TaNbP2 [R-3m], on the lattice of TaNbAs2 | DFT (r2SCAN) (remark: doubtful) | average Fermi velocity 5.305 10⁵ m/s
alpha-cristobalite silica | PET-MAD-S 1.6 (machine-learned potential) | energy relative to the Pna21 phase 0.730 meV per atom
HZO [Pmmn] | MACE-MPA-0 (machine-learned potential) | volume per atom 11.5 Å³ per atom
CaPb$_3$S$_2$Se$_2$ [R-3m] | PET-OMAD-S (machine-learned potential) | bulk elastic modulus 51 GPa
Sn$_2$GePb$_5$ [Pmm2] | DFT (PBE) | volume per atom 39.6 Å³ per atom
RuRh [C2], (010) biaxial strain, ε = -0.5% | DFT (PBE) | DOS near E$_F$ (about ±0.2 eV) 0.956 states/eV per atom
Ga$_3$AlN$_4$ [Pm] | DFT (PBE) | electron band mass 0.20 m₀
ZrTaTi$_2$Si$_4$ [Cmmm] | PET-OMAD-S (machine-learned potential) | volume per atom 15.4 Å³ per atom